Computed values

Compound  Case  Theory  Remark  Energy relative to the polar Pca21 film [meV per formula unit]
polar orthorhombic (Pca21) HfO2  clamped to the polar phase's (011) plane at -1% biaxial strain, in its own lowest orientation  r2SCAN+rVV10  not checked against measurements  0.0
Gd-doped tetragonal (P42/nmc) ZrO<sub>2</sub> with Gd on 6.25% of cation sites and compensating vacancies on 1.56% of O sites  Zr<sub>30</sub>Gd<sub>2</sub>O<sub>63</sub> SQS supercell, one configuration, matched to the polar phase's (111) plane at 0% biaxial strain, own lowest-energy orientation  DFT (LDA)  the same calculation in r2SCAN+rVV10 missed its lab check  -18.7
ZrO<sub>2</sub>:Ca (3.12 cat%) in the monoclinic P21/c phase with compensating V_O on 1.56% of sites  Zr<sub>31</sub>CaO<sub>63</sub> SQS supercell, one configuration, matched to the polar phase's (111) plane at +3% biaxial strain, own lowest-energy orientation  DFT-r2SCAN  not checked against measurements  -42.4
Mg-doped tetragonal (P42/nmc) Hf<sub>0.5</sub>Zr<sub>0.5</sub>O<sub>2</sub> with Mg on 3.12% of cation sites and compensating vacancies on 1.56% of O sites  Zr<sub>16</sub>Hf<sub>15</sub>MgO<sub>63</sub> SQS supercell, one configuration, matched to the polar phase's (001) plane at 0% biaxial strain, own lowest-energy orientation  DFT (LDA)  the same calculation in r2SCAN+rVV10 missed its lab check  33.6
tetragonal (P42/nmc) HfO2 with Si on 6.25% of the cation sites  clamped to the polar phase's (111) plane at -2% biaxial strain, in its own lowest orientation, one quasi-random Hf30Si2O64 cell  HSE06 on r2SCAN+rVV10 geometries  the same calculation in r2SCAN+rVV10 missed its lab check; the tetragonal cell is distorted, and is tetragonal only on average  -75.0
Ca-doped tetragonal (P42/nmc) HfO<sub>2</sub> with Ca on 3.12% of cation sites and compensating vacancies on 1.56% of O sites  Hf<sub>31</sub>CaO<sub>63</sub> SQS supercell, one configuration, matched to the polar phase's (111) plane at 0% biaxial strain, own lowest-energy orientation  HSE06 on r2SCAN+rVV10 geometries  the same calculation in r2SCAN+rVV10 missed its lab check; the tetragonal cell is distorted, and is tetragonal only on average  49.1
Pca2₁ HfO<sub>2</sub> with 3.12% Sr on cation sites, compensated by vacancies on 1.56% of O sites  Hf<sub>31</sub>SrO<sub>63</sub> SQS supercell, one configuration, matched to the polar phase's (111) plane at -2% biaxial strain, own lowest-energy orientation  HSE06 on r2SCAN+rVV10 geometries  not checked against measurements  0.0
Pca2₁ Hf<sub>0.5</sub>Zr<sub>0.5</sub>O<sub>2</sub> with 6.25% Y on cation sites, compensated by vacancies on 1.56% of O sites  Hf<sub>15</sub>Zr<sub>15</sub>Y<sub>2</sub>O<sub>63</sub> SQS supercell, one configuration, matched to the polar phase's (111) plane at -2% biaxial strain, own lowest-energy orientation  DFT-r2SCAN  not checked against measurements  -0.6
polar Pca2₁ orthorhombic Hf<sub>0.5</sub>Zr<sub>0.5</sub>O<sub>2</sub>  Hf<sub>16</sub>Zr<sub>16</sub>O<sub>64</sub> SQS supercell, one configuration, matched to the polar phase's (111) plane at +1% biaxial strain, own lowest-energy orientation  DFT (LDA)  not checked against measurements  0.0
polar orthorhombic (Pca21) Hf0.5Zr0.5O2 with Ge on 6.25% of the cation sites  clamped to the polar phase's (001) plane at +2% biaxial strain, in its own lowest orientation, one quasi-random Hf15Zr15Ge2O64 cell  DFT-PBEsol  not checked against measurements  -11.7
tetragonal P42/nmc ZrO<sub>2</sub> with Si substituting 6.25% of the cations  Zr<sub>30</sub>Si<sub>2</sub>O<sub>64</sub> SQS supercell, one configuration, matched to the polar phase's (001) plane at -2% biaxial strain, own lowest-energy orientation  HSE06 on r2SCAN+rVV10 geometries  the same calculation in r2SCAN+rVV10 missed its lab check  -44.7
polar orthorhombic (Pca21) ZrO2 with Y on 6.25% of the cation sites and compensating vacancies on 1.56% of the O sites  clamped to the polar phase's (111) plane at 0% biaxial strain, in its own lowest orientation, one quasi-random Zr30Y2O63 cell  r2SCAN+rVV10  not checked against measurements  0.0